Ca₄NBiSe in Cmcm, orthorhombic, neutral Hᵢ center, cell size N_atoms = 28 / r2SCAN / largest displacement magnitude among host-lattice atoms 0.692 angstrom
Rb₂PdH₄ in P4₂/mnm, tetragonal, (100) surface plane, t_film = 11.6 Å / HSE06 / ionization potential (IP) 5.17 eV
Pd₄Cu in I4/mmm, tetragonal, (110) surface plane, t_film = 7.7 Å / HSE06 (remark: doubtful: it includes the strain energy of another functional's geometry) / surface energy per unit area 1.48 J m-2
MoPd₁₂Sn₃ in P4/mmm, tetragonal, Sb_Sn center (site 1 of 2), 1 of 6 replaced / r2SCAN / lattice parameter a 3.977 angstrom / cell length c 15.96 angstrom / ⟨d⟩ from the doped site to its 12 NNs 2.829 angstrom / volume change per atom 0.179 %
Au₁₂Cu₃Zn in P4/mmm, tetragonal / r2SCAN / lattice parameter a 4.010 angstrom / cell length c 16.18 angstrom
Zr₂MoGe₆ in C222, orthorhombic, neutral Mo_Zr center, cell size N_atoms = 36 / HSE06 / average DOS within approximately ±0.4 eV of the Fermi level 0.278 states/eV per atom
Sc₄Ru₃Co in I4/mmm, tetragonal / HSE06 (remark: doubtful: it includes the strain energy of another functional's geometry) / formation energy from the elements -0.59 eV/atom
titanium monosulfide (TiS) in P6̄m2, hexagonal, Al_Ti center, 1 of 18 replaced / rev-vdW-DF2 (remark: doubtful: it includes the strain energy of another functional's geometry) / substitution energy 2.74 eV
Hf₄RhCu in P4/mmm, tetragonal / PBEsol / average DOS within approximately ±0.2 eV of the Fermi level 0.587 states/eV per atom / VRH shear modulus G 61.85 GPa / VRH Young's modulus 162.2 GPa / elastic stiffness c11 221.8 GPa / elastic stiffness c12 104.3 GPa / elastic stiffness c13 112.5 GPa
Li2TlSbBr6 in R-3, I substituting for Br, 1 in 18 / r2SCAN / lattice parameter a 6.967 angstrom / cell length c 23.83 angstrom / ⟨d⟩ from the doped site to its 3 NNs 3.058 angstrom / volume change per atom 1.079 %
MoPt₂Ag in P4/mmm, tetragonal, neutral Va_Ag center, 32-atom supercell, referenced to the pure elements / SevenNet-0 (machine-learned potential) / E_f 0.64 eV
RbNa₂Bi in Pmmn, orthorhombic, (100) surface plane, t_film = 10.9 Å / PBEsol / electron affinity χ 3.00 eV
NbWS₃Se in P1, triclinic / rev-vdW-DF2 / average DOS within approximately ±0.4 eV of the Fermi level 0.486 states/eV per atom
Ca₃STe₂ in P3̄m1, trigonal, neutral Liᵢ center, cell size N_atoms = 24 / LDA / computed max. energy gap near EF 1.171 eV / computed energy gap between occupied and unoccupied states 0.000 eV
Ti4SnN2O in P-6m2, neutral Ti vacancy (6-fold site), 32-atom cell, from the pure elements / LDA (remark: doubtful: it includes the strain energy of another functional's geometry) / E_f 2.40 eV
Mg2Cd3Se2Te3 in Cm, neutral Li interstitial, 30-atom cell, from the pure elements / HSE06 (remark: doubtful: it includes the strain energy of another functional's geometry) / E_f 0.68 eV
TiPt₃S₃Te₄Se in Cm, monoclinic / HSE06+D3(BJ) / computed band gap Eg 0.00 eV
ordered GaP₀.₂₅Sb₀.₇₅ in P4̄3m, cubic / PBEsol / νH 0.253 / Vickers hardness (empirical model) 5.153 GPa / polycrystalline longitudinal sound velocity 4.392 km s⁻¹ / aggregate shear-wave velocity VS 2.527 km s⁻¹ / θD^el 281.2 K
PbSnSTe in Cm, monoclinic, (010) surface plane, t_film = 4.3 Å / HSE06 / computed smallest direct gap 1.954 eV
InAl₂As₂Sb in I4̄m2, tetragonal, Si_As center, 1 of 10 replaced / HSE06 / computed max. energy gap near EF 1.327 eV / computed energy gap between occupied and unoccupied states 0.000 eV
open-framework silicon (Si24), Nb_Si center (site 2 of 3), 1 of 36 replaced / HSE06 / substitution energy 2.99 eV
Ti₂V₂CN₃ in R3̄m, rhombohedral, B_N center (next to 6 V), 1 of 12 replaced / PBEsol / average DOS within approximately ±0.4 eV of the Fermi level 0.516 states/eV per atom
B19 TiAu martensite / PBEsol+DMFT / largest persistent d-electron local moment in the paramagnet 0.578 μ_B / max. instantaneous d moment 1.742 μ_B / quasiparticle mass enhancement factor m*/mb 1.616
Ni7Ge in Fm-3m, Si substituting for Ge, 1 in 4 / r2SCAN (remark: doubtful: two programs disagree under PBEsol) / total magnetization of the cell 14.26 μ_B